Calculated properties

- Ni1 Pd9 Pt2 (P4/mmm, tetragonal): r2SCAN meta-GGA magnetisation 0.32 T, spin polarisation at Fermi level -58 %
- Li2 O10 Si3 V3 (C2/c, monoclinic): r²SCAN+U magnetisation 0.18 T
- B7 Fe1 Sc3 (Cmcm, orthorhombic): r2SCAN meta-GGA magnetisation 0.041 T, spin polarisation at Fermi level 13 %
- MnPdCu2 (P4/mmm): r2SCAN meta-GGA magnetisation 1.04 T, spin polarisation at Fermi level -15 %
- C₂₈H₂₆N₄NiO₁₀ (P-1, triclinic): r²SCAN+rVV10 magnetisation 0.035 T
- Br2 Ce1 (R3m, rhombohedral): r²SCAN+rVV10 magnetisation 0.24 T
- Ag2 Ga1 S4 Sn1 (I-4, tetragonal): r2SCAN meta-GGA magnetisation 0.054 T, spin polarisation at Fermi level 39 %
- CrNi12Sb3 (P4/mmm): r2SCAN meta-GGA magnetisation 0.23 T, spin polarisation at Fermi level 40 %
- Nb1 P1 Pd5 (P4/mmm, tetragonal): r2SCAN meta-GGA magnetisation 0.032 T, spin polarisation at Fermi level 21 %
- BaCa2Ga2 (C2/m): r2SCAN meta-GGA magnetisation 0.032 T, spin polarisation at Fermi level 8 %
- B6 Fe22 Ti1 (Fm-3m, cubic): r2SCAN meta-GGA magnetisation 2.00 T, spin polarisation at Fermi level -59 %
- Bi2 Ga1 Y5 (Pnma, orthorhombic): r²SCAN+rVV10 magnetisation 0.098 T, spin polarisation at Fermi level 41 %
- O8 Rb1 S2 V1 (P-3, trigonal): r²SCAN+U magnetisation 0.14 T
- Co1 Cu6 F12 (P-1, triclinic): r²SCAN+U magnetisation 0.053 T, spin polarisation at Fermi level -100 %
- Fe4 Mg1 V1 (F-43m, cubic): r2SCAN meta-GGA magnetisation 1.01 T, spin polarisation at Fermi level -1 %
- Ni1 O6 Pu1 Ra2 (Fm-3m, cubic): r²SCAN+U magnetisation 0.31 T
- Cu1 Ir1 Mg1 (Imma, orthorhombic): r2SCAN meta-GGA magnetisation 0.081 T, spin polarisation at Fermi level 29 %
- Sc2Zn3Si (Fmmm): r2SCAN meta-GGA magnetisation 0.049 T, spin polarisation at Fermi level 1 %
- O1 Pd1 Sc2 Y1 (P4/mmm, tetragonal): r2SCAN meta-GGA magnetisation 0.087 T, spin polarisation at Fermi level 1 %
- As4 Mn6 Y1 (P-6m2, hexagonal): r2SCAN meta-GGA magnetisation 0.048 T, spin polarisation at Fermi level 7 %
- CuMn4AlSe8 (F-43m): r2SCAN meta-GGA magnetisation 0.63 T, spin polarisation at Fermi level 100 %
- Au3 Co2 Ti3 (P-62m, hexagonal): r2SCAN meta-GGA magnetisation 0.006 T, spin polarisation at Fermi level 24 %
- Sc7Sn3N2 (Cmmm): r2SCAN meta-GGA magnetisation 0.042 T, spin polarisation at Fermi level 15 %
- Cl6 Cs3 V1 (P2₁/c, monoclinic): r²SCAN+U+rVV10 magnetisation 0.069 T
- Cd1 Cr2 O8 Pa1 (I-4m2, tetragonal): r²SCAN+U magnetisation 0.22 T
- RbKVCl6 (C2): r²SCAN+U+rVV10 magnetisation 0.041 T
- Co5 La12 Rh1 (C2/m, monoclinic): r²SCAN+rVV10 magnetisation 0.021 T, spin polarisation at Fermi level 9 %
- Na3ScNp2Se6 (C2/m): r²SCAN+rVV10 magnetisation 0.31 T
- FeCoPt3 (P21/m): r2SCAN meta-GGA magnetisation 1.07 T, spin polarisation at Fermi level -22 %
- Al1 Co2 Ga1 Ni2 Ti2 (P-4m2, tetragonal): r2SCAN meta-GGA magnetisation 0.47 T, spin polarisation at Fermi level 94 %
- Br6 Ga1 Na2 Pu1 (R3, rhombohedral): r²SCAN+rVV10 magnetisation 0.18 T
- Y6Ir2O (P21/c): r2SCAN meta-GGA magnetisation 0.017 T, spin polarisation at Fermi level 2 %